DFT results

Task: estimate the non-SCC DFTB (tight binding) result for O2Si (space group Ibam, No. 72) (-2.4% (010) biaxial strain).
Answer: energy relative to the unstrained cell 3.765 meV/atom and mean in-plane stress, positive in tension -1.957 GPa

Q: What does r²SCAN+rVV10 give for Au2Si (space group Cmcm, No. 63)?
A: The calculated band gap is 0.00 eV.